First-principles data

| crystal | space group | system | method | remark | total magnetic moment per atom [μB/atom] |
|---|---|---|---|---|---|
| Fe2TlSe2 | I4/mmm | (100) surface, 5.4 Å film | r2SCAN meta-GGA | - | 1.29 |
| Fe4Ni7Pd | P-1, #2 | (001) surface, 6.1 Å thin film | r2SCAN meta-GGA | - | 1.50 |
| AuCoF6 | P-1, #2 | nanosheet, N = 3 layers | r2SCAN meta-GGA | - | 0.50 |
| CoSe4Ti2 | - | (110) thin film, about 10 Å thick, with sulfur in place of the outermost selenium | r2SCAN meta-GGA | - | 0.21 |
| B2CNdRh2 | I4/mmm, #139 | (100) surface, 3.8 Å thin film | r2SCAN meta-GGA | - | 0.53 |
| KNaLiNiO2 | I-4m2 | - | HSE06 hybrid DFT | - | 0.17 |
| F3InMn | Ama2, #40 | - | r2SCAN+rVV10 | not the ground state; doubtful: it relaxed to a cell whose proportions differ from the given one's by over 8% | 1.00 |
| Cu2MgO14P4Zn | C2, #5 | - | B1WC | - | 0.09 |
| Ba3CrNbO9Ta | P3m1, #156 | - | DFT (PBEsol) | - | 0.13 |
| TbB2 | - | (11-20) film, about 8 Å thick | DFT (PBEsol) | - | 2.03 |
| Fe2InNb | Fm-3m, #225 | (110) surface, 6.4 Å thin film | DFT (PBEsol) | - | 0.57 |
| Fe5Si | P-3m1, #164 | (10-10) surface, 13.6 Å thin film | DFT (PBEsol) | - | 1.69 |